{"compound": "Tl3HoSb2Se6", "space_group": "C2/m", "system": "121Sb nuclear gamma resonance (NGR) spectrum", "method": "r²SCAN+rVV10", "isomer shift against InSb (Sb) [mm/s]": -7.86, "quadrupole coupling (Sb) [mm/s]": 0.77, "field gradient Vzz (Sb) [×10²¹ V/m²]": -1.75, "field gradient's asymmetry (Sb)": 0.07}
{"compound": "Sc6Bi5Sb", "space_group": "C2/m", "system": "121Sb nuclear gamma resonance (NGR) spectrum", "method": "r²SCAN+rVV10", "isomer shift against InSb (Sb) [mm/s]": 1.37, "quadrupole coupling (Sb) [mm/s]": -0.14}
{"compound": "TaNb6Sb", "space_group": "Pm-3", "system": "121Sb nuclear gamma resonance (NGR) spectrum", "method": "r2SCAN", "isomer shift against InSb (Sb) [mm/s]": 2.94, "quadrupole coupling (Sb) [mm/s]": 0.00}
{"compound": "LiCa3SbO6", "space_group": "R-3c", "system": "121Sb nuclear gamma resonance (NGR) spectrum", "method": "r2SCAN", "isomer shift against InSb (Sb) [mm/s]": 8.28, "quadrupole coupling (Sb) [mm/s]": 0.06, "field gradient Vzz (Sb) [×10²¹ V/m²]": -0.135, "field gradient's asymmetry (Sb)": 0.00}
{"compound": "DyPtSb", "space_group": "F-43m", "system": "121Sb nuclear gamma resonance (NGR) spectrum", "method": "r2SCAN", "isomer shift against InSb (Sb) [mm/s]": 1.52, "quadrupole coupling (Sb) [mm/s]": 0.00}
{"compound": "Sc12Co6Sb", "space_group": "Im-3", "system": "121Sb Mössbauer spectrum", "method": "r2SCAN", "isomer shift against InSb (Sb) [mm/s]": 1.91, "quadrupole coupling (Sb) [mm/s]": 0.00}
{"compound": "kyawthuite (bismuth antimonate)", "system": "121Sb nuclear gamma resonance (NGR) spectrum", "method": "r2SCAN", "isomer shift against InSb (Sb) [mm/s]": 8.30, "quadrupole coupling (Sb) [mm/s]": 1.50, "field gradient Vzz (Sb) [×10²¹ V/m²]": -3.42, "field gradient's asymmetry (Sb)": 0.33}
{"compound": "Mg2NiSbO6", "space_group": "P21/m", "system": "121Sb Mössbauer spectrum", "method": "r2SCAN", "isomer shift against InSb (Sb) [mm/s]": 7.99, "quadrupole coupling (Sb) [mm/s]": -6.15, "field gradient Vzz (Sb) [×10²¹ V/m²]": 14.0, "field gradient's asymmetry (Sb)": 0.41}
{"compound": "CaSbO(AsO4)", "space_group": "P212121", "system": "121Sb nuclear gamma resonance (NGR) spectrum", "method": "r2SCAN", "isomer shift against InSb (Sb) [mm/s]": -5.05, "quadrupole coupling (Sb) [mm/s]": 23.85, "field gradient Vzz (Sb) [×10²¹ V/m²]": -54.4, "field gradient's asymmetry (Sb)": 0.24}
{"compound": "LaAgSbF", "space_group": "P4/nmm", "system": "121Sb nuclear gamma resonance (NGR) spectrum", "method": "r2SCAN", "isomer shift against InSb (Sb) [mm/s]": 1.51, "quadrupole coupling (Sb) [mm/s]": -4.69, "field gradient Vzz (Sb) [×10²¹ V/m²]": 10.7, "field gradient's asymmetry (Sb)": 0.00}
{"compound": "Pd8Si2Sb", "space_group": "C2/m", "system": "121Sb nuclear gamma resonance (NGR) spectrum", "method": "r2SCAN", "isomer shift against InSb (Sb) [mm/s]": 1.23, "quadrupole coupling (Sb) [mm/s]": 4.73, "field gradient Vzz (Sb) [×10²¹ V/m²]": -10.8, "field gradient's asymmetry (Sb)": 0.86}
{"compound": "Ag7SbSe6", "space_group": "R3", "system": "121Sb nuclear gamma resonance (NGR) spectrum", "method": "r2SCAN", "isomer shift against InSb (Sb) [mm/s]": -1.85, "quadrupole coupling (Sb) [mm/s]": 0.39, "field gradient Vzz (Sb) [×10²¹ V/m²]": -0.90, "field gradient's asymmetry (Sb)": 0.00}
{"compound": "Ir2GeSb", "space_group": "Pmc21", "system": "121Sb Mössbauer spectrum", "method": "r2SCAN", "isomer shift against InSb (Sb) [mm/s]": 2.30, "quadrupole coupling (Sb) [mm/s]": 4.22, "field gradient Vzz (Sb) [×10²¹ V/m²]": -9.62, "field gradient's asymmetry (Sb)": 0.91}
{"compound": "Ag4SbSe4", "space_group": "C2/m", "system": "121Sb nuclear gamma resonance (NGR) spectrum", "method": "r²SCAN+rVV10", "isomer shift against InSb (Sb) [mm/s]": -5.51, "quadrupole coupling (Sb) [mm/s]": -1.61, "field gradient Vzz (Sb) [×10²¹ V/m²]": 3.67, "field gradient's asymmetry (Sb)": 0.89}
{"compound": "BaAg4Sb2", "space_group": "P42/mnm", "system": "121Sb Mössbauer spectrum", "method": "r2SCAN", "isomer shift against InSb (Sb) [mm/s]": 0.65, "quadrupole coupling (Sb) [mm/s]": 12.91, "field gradient Vzz (Sb) [×10²¹ V/m²]": -29.4, "field gradient's asymmetry (Sb)": 0.58}
{"compound": "Cs5Sb2I2", "space_group": "Cmce", "system": "121Sb nuclear gamma resonance (NGR) spectrum", "method": "r²SCAN+rVV10", "isomer shift against InSb (Sb) [mm/s]": -0.07, "quadrupole coupling (Sb) [mm/s]": 13.72, "field gradient Vzz (Sb) [×10²¹ V/m²]": -31.3, "field gradient's asymmetry (Sb)": 0.77}
{"compound": "Ca5Sb2Te2", "space_group": "Cmce", "system": "121Sb nuclear gamma resonance (NGR) spectrum", "method": "r²SCAN+rVV10", "isomer shift against InSb (Sb) [mm/s]": 1.57, "quadrupole coupling (Sb) [mm/s]": 1.88, "field gradient Vzz (Sb) [×10²¹ V/m²]": -4.28, "field gradient's asymmetry (Sb)": 0.36}
{"compound": "Bi3TiSbO9", "space_group": "P21", "system": "121Sb Mössbauer spectrum", "method": "r2SCAN", "isomer shift against InSb (Sb) [mm/s]": 8.01, "quadrupole coupling (Sb) [mm/s]": 3.32, "field gradient Vzz (Sb) [×10²¹ V/m²]": -7.58, "field gradient's asymmetry (Sb)": 0.37}
{"compound": "SbAsO4", "space_group": "P21/m", "system": "121Sb nuclear gamma resonance (NGR) spectrum", "method": "r²SCAN+rVV10", "isomer shift against InSb (Sb) [mm/s]": -6.24, "quadrupole coupling (Sb) [mm/s]": 15.25, "field gradient Vzz (Sb) [×10²¹ V/m²]": -34.8, "field gradient's asymmetry (Sb)": 0.01}
{"compound": "Dy4Sb3", "space_group": "I-43d", "system": "121Sb Mössbauer spectrum", "method": "r²SCAN+rVV10", "isomer shift against InSb (Sb) [mm/s]": 1.71, "quadrupole coupling (Sb) [mm/s]": -3.57, "field gradient Vzz (Sb) [×10²¹ V/m²]": 8.15, "field gradient's asymmetry (Sb)": 0.00}
{"compound": "Sc6SbAs2Se3", "space_group": "C2/m", "system": "121Sb Mössbauer spectrum", "method": "r2SCAN", "isomer shift against InSb (Sb) [mm/s]": 1.50, "quadrupole coupling (Sb) [mm/s]": 0.42, "field gradient Vzz (Sb) [×10²¹ V/m²]": -0.95, "field gradient's asymmetry (Sb)": 0.65}
{"compound": "SbO2F", "space_group": "Cc", "system": "121Sb nuclear gamma resonance (NGR) spectrum", "method": "r2SCAN", "isomer shift against InSb (Sb) [mm/s]": 8.24, "quadrupole coupling (Sb) [mm/s]": 6.63, "field gradient Vzz (Sb) [×10²¹ V/m²]": -15.1, "field gradient's asymmetry (Sb)": 0.94}
{"compound": "Li2AgSbBr6", "space_group": "R3", "system": "121Sb nuclear gamma resonance (NGR) spectrum", "method": "r²SCAN+rVV10", "isomer shift against InSb (Sb) [mm/s]": -9.65, "quadrupole coupling (Sb) [mm/s]": -0.04, "field gradient Vzz (Sb) [×10²¹ V/m²]": 0.088, "field gradient's asymmetry (Sb)": 0.00}
{"compound": "TlSbO4", "space_group": "Cmmm", "system": "121Sb nuclear gamma resonance (NGR) spectrum", "method": "r2SCAN", "isomer shift against InSb (Sb) [mm/s]": 7.65, "quadrupole coupling (Sb) [mm/s]": -5.51, "field gradient Vzz (Sb) [×10²¹ V/m²]": 12.6, "field gradient's asymmetry (Sb)": 0.60}
{"compound": "Heusler Pd2MnSb", "system": "121Sb nuclear gamma resonance (NGR) spectrum", "method": "r2SCAN", "isomer shift against InSb (Sb) [mm/s]": 1.29, "quadrupole coupling (Sb) [mm/s]": 0.00}
{"compound": "Li2PtSb", "space_group": "F-43m", "system": "121Sb nuclear gamma resonance (NGR) spectrum", "method": "r2SCAN", "isomer shift against InSb (Sb) [mm/s]": 1.92, "quadrupole coupling (Sb) [mm/s]": 0.00}
{"compound": "CsSbO3", "space_group": "R-3", "system": "121Sb nuclear gamma resonance (NGR) spectrum", "method": "r²SCAN+rVV10", "isomer shift against InSb (Sb) [mm/s]": 7.61, "quadrupole coupling (Sb) [mm/s]": -0.58, "field gradient Vzz (Sb) [×10²¹ V/m²]": 1.32, "field gradient's asymmetry (Sb)": 0.00}
{"compound": "CuSbTe2 (copper antimony ditelluride)", "space_group": "Pna21", "system": "121Sb nuclear gamma resonance (NGR) spectrum", "method": "r²SCAN+rVV10", "isomer shift against InSb (Sb) [mm/s]": -5.08, "quadrupole coupling (Sb) [mm/s]": -4.87, "field gradient Vzz (Sb) [×10²¹ V/m²]": 11.1, "field gradient's asymmetry (Sb)": 0.75}
{"compound": "BiHfSbO6", "space_group": "P-31c", "system": "121Sb nuclear gamma resonance (NGR) spectrum", "method": "r2SCAN", "isomer shift against InSb (Sb) [mm/s]": 8.10, "quadrupole coupling (Sb) [mm/s]": -1.26, "field gradient Vzz (Sb) [×10²¹ V/m²]": 2.88, "field gradient's asymmetry (Sb)": 0.00}
{"compound": "HfFeSb", "space_group": "F-43m", "system": "121Sb nuclear gamma resonance (NGR) spectrum", "method": "r2SCAN", "isomer shift against InSb (Sb) [mm/s]": 2.95, "quadrupole coupling (Sb) [mm/s]": 0.00}
{"compound": "Y8InSb3Te4", "space_group": "R-3m", "system": "121Sb nuclear gamma resonance (NGR) spectrum", "method": "r²SCAN+rVV10", "isomer shift against InSb (Sb) [mm/s]": 1.65, "quadrupole coupling (Sb) [mm/s]": -0.81, "field gradient Vzz (Sb) [×10²¹ V/m²]": 1.85, "field gradient's asymmetry (Sb)": 0.72}
{"compound": "ZnSbF5", "space_group": "Cc", "system": "121Sb Mössbauer spectrum", "method": "r2SCAN", "isomer shift against InSb (Sb) [mm/s]": -5.97, "quadrupole coupling (Sb) [mm/s]": 11.55, "field gradient Vzz (Sb) [×10²¹ V/m²]": -26.3, "field gradient's asymmetry (Sb)": 0.13}